First-principles data

When the reaction O-H* + Mo(NMe2)4 → O-Mo(NMe2)3* + HNMe2 (Mo(NMe2)4 = tetrakis(dimethylamido)molybdenum) at a full inhibitor layer of acetylacetone (enol) (bound by Hacac + OH* → C5H7O2* + H2O; 3.6 per nm²) on amorphous Al2O3 with 7.2 OH per nm² (1.11 nm² cell) is calculated with r2SCAN+rVV10 (remark: a surface atom is drawn up, over an unknown barrier; an unconfirmed saddle; one patch of a glass that a learned potential made; the slab has a lower form), the q_Bader of the reacting O atom at the transition state is -1.45 e, the q_Bader of the reacting H atom at the transition state is 0.58 e, the q_Bader of the reacting Mo atom at the transition state is 1.94 e and the q_Bader of the reacting N atom at the transition state is -1.20 e. When the reaction O-H* + Ru(dmbd)(CO)3 → O-Ru(CO)3(dmbd·H)* (Ru(dmbd)(CO)3 = tricarbonyl(2,3-dimethylbutadiene)ruthenium) at a full inhibitor layer of butylphosphonic acid (bound by BuPO3H2 + OH* → PC4H10O3* + H2O; 3.4 per nm²), less one molecule per cell, on amorphous SiO2 with 4.1 OH per nm² (1.45 nm² cell) is calculated with r2SCAN+rVV10 (remark: an unconfirmed saddle; one patch of a glass that a learned potential made; the slab has a lower form), the q_Bader of the reacting O atom at the transition state is -1.52 e, the q_Bader of the reacting H atom at the transition state is 0.27 e, the q_Bader of the reacting Ru atom at the transition state is 0.96 e and the q_Bader of the reacting C atom at the transition state is -0.22 e. When the reaction O-H* + Hf(MeCp)2Me(OMe) → O-Hf(MeCp)2(OMe)* + CH4 (Hf(MeCp)2Me(OMe) = methoxo(methyl)bis(methylcyclopentadienyl)hafnium) at a full inhibitor layer of butylphosphonic acid (bound by BuPO3H2 + OH* → PC4H10O3* + H2O; 3.3 per nm²) on OH-terminated amorphous HfO2 (6.7 OH nm⁻²) (1.19 nm² of surface per supercell) is calculated with r2SCAN+rVV10 (remark: a spectator ligand has slipped on or left its metal; an unconfirmed saddle; one patch of a glass that a learned potential made), the q_Bader of the reacting O atom at the transition state is -1.30 e, the q_Bader of the reacting H atom at the transition state is 0.45 e, the q_Bader of the reacting Hf atom at the transition state is 2.40 e and the q_Bader of the reacting C atom at the transition state is -0.52 e.